## diffusion of the pair of substitutional Ge and a vacancy on Si sites along the Σ19 (331)[1-10] symmetric tilt grain boundary in diamond-cubic Si, with charge 0
DFT-r2SCAN results
remark: not checked against measurements; not relaxed in its magnetic state
E<sub>seg</sub> vs. the same defect in bulk Si (negative = bound): -1.09 eV